{"formula": "C", "sg": "Fd-3m", "case": "Si on C's site next to interstitial C, charge +1, spin 1/2, about Cs symmetry, nucleus: C with 3 C at 1.30 to 1.44 Å, part of the defect and with the most spin", "xc": "HSE06", "principal ¹³C hyperfine value (smallest in size) [MHz]": 79.8, "principal ¹³C hyperfine value (middle in size) [MHz]": 81.6, "principal ¹³C hyperfine value (largest in size) [MHz]": 289, "core-polarization part of the isotropic ¹³C hyperfine coupling [MHz]": -79.9}